First-principles data

compound, symmetry, case, method, result
Fe2 Ni1 Pd3, -, "thin (100)-oriented layer, approximately 12 Å in thickness, {112}-oriented with respect to the parent tetragonal axes", BLYP, density of states N(E) averaged over approximately EF ± 0.2 eV 0.817 states/eV per atom; degree of spin polarisation around EF -63.64 %; maximum local spin moment 3.238 μ_B
Au2GaSb, I-42d, "(110) surface, 9.6 Å film", r²SCAN, density of states N(E) averaged over approximately EF ± 0.2 eV 0.418 states/eV per atom
tetragonal Cu4 Ti1, "I4/m, No. 87", -, OFR2, density of states N(E) averaged over approximately EF ± 0.2 eV 0.503 states/eV per atom
rhombohedral ordered Sr0.375Ca0.625, "R-3m, No. 166", -, r²SCAN+SOC, density of states N(E) averaged over approximately EF ± 0.2 eV 1.140 states/eV per atom